DFT results

hydroxylated m-HfO2(001) surface at a bridging OH coverage of 7.6 nm⁻², band of the skeletal bend at Hf bonded to six O (mixed with the skeletal bend at Mo bonded to Cl and five O; Mo-O stretch of O bonded to two Hf and Mo; one mode per cell) at the reacting site after the step O-H* + MoO2Cl2 → O-MoO2Cl* + HCl, slab model with a cell area of 1.1 nm²; rev-vdW-DF2 (remark: such values missed their lab check in r2SCAN+rVV10; the product may have lower forms; less sure, as it couples to atoms that were held); harmonic wavenumber: 614 cm-1
hydroxylated (101) face of α-cristobalite SiO2 with 4.9 OH nm⁻² present as single silanols, band of the O-H stretch of OH bonded to Si (2 modes per cell) at the reacting site after the step O-MoOCl3* + H → O-MoOCl2* + HCl (earlier: MoOCl4 binds at O-H and loses Cl as HCl), slab model with a cell area of 1.6 nm²; rev-vdW-DF2 (remark: such values missed their lab check in r2SCAN+rVV10; the product may have lower forms); harmonic wavenumber (intensity-weighted mean): 3629 cm-1